DFT results

| Formula | System | Theory | Remark | Result |
|---|---|---|---|---|
| V_O–2H complex near the o-Hf<sub>0.5</sub>Zr<sub>0.5</sub>O<sub>2</sub>(100)/a-SiO<sub>2</sub> interface | 1.9 Å into the amorphous SiO2 from interface 1 | HISS | one site in one model; the passivant doesn't stay bonded at the defect; the defect moves or rebonds away from this site; the same calculation in HSE06 missed its lab check | CTL (+4/+2) relative to the o-Hf<sub>0.5</sub>Zr<sub>0.5</sub>O<sub>2</sub> VBM 2.44 eV |
| near-interface H interstitial in the o-Hf<sub>0.5</sub>Zr<sub>0.5</sub>O<sub>2</sub>(100)/a-Al<sub>2</sub>O<sub>3</sub> stack | 1.4 Å into the orthorhombic Hf0.5Zr0.5O2 from interface 1, bonded to 1 O + 1 Zr at charge +1, bonded to 2 Hf + 1 Zr at charge -2 | TASK | one site in one model; a metastable level in HSE06; the H stays a proton, with its electrons on the stack's own atoms; the same calculation in HSE06 missed its lab check | CTL (+1/0) relative to the o-Hf<sub>0.5</sub>Zr<sub>0.5</sub>O<sub>2</sub> VBM 5.02 eV; CTL (0/-1) relative to the o-Hf<sub>0.5</sub>Zr<sub>0.5</sub>O<sub>2</sub> VBM 1.78 eV |